crystal & space group & case & theory & remark & max. abs. orbital moment on a single atom [μB] \\
\hline
uranium cobalt germanide UCoGe & Pnma, no. 62 & (010) facet, 4.3 Å slab & PBEsol+SOC & doubtful: differences from other cells or methods may come from unequal k-meshes, smearings or other settings & 0.347 \\